DFT results

formula & symmetry & case & theory & result \\
\hline
Pd2AgGa & P4/mmm & - & r2SCAN+D3(BJ)-ATM & volume 15.0 Å³/atom \\
WMoAsPBr2 & P3m1, #156 & SL with (m, n) = (2, 2) & rev-vdW-DF2 & energy of formation -0.22 eV/atom \\
Mn2Al4GaGe & P-6m2, #187 & SL with (m, n) = (1, 1) & PET-OMat-S (machine-learned potential) & energy of formation -0.14 eV/atom \\
CaMg2Sb2 & I4/mmm, #139 & - & SG4 & elastic constant C11 78.59 GPa; elastic constant C12 19.88 GPa; elastic constant C13 21.72 GPa; elastic constant C33 78.68 GPa; elastic constant C44 -9.00 GPa; highest zone-centre vibration of the computed cell 277.7 cm⁻¹ \\
BaSrMg2Co2Ga4 & P4/mmm & 1 + 1 superlattice & SOGGA & energy of formation -0.27 eV/atom \\
CoNiPt2 & Pmmm, #47 & SL with (m, n) = (2, 2) & PBEsol+SOC & net moment 0.78 μB/atom \\
RhAuIn4 & P4/mmm & - & r²SCAN & density of states within about 0.4 eV of the Fermi level 0.408 states/eV per atom \\
Nb2Fe & I4/mmm, #139 & - & LDA & density of states within about 0.4 eV of the Fermi level 1.012 states/eV per atom; spin polarisation near the Fermi level 15.79 %; shear modulus (Hill average) 38.73 GPa; Young's modulus (Hill average) 109.7 GPa; elastic constant C11 270.4 GPa; elastic constant C12 220.8 GPa \\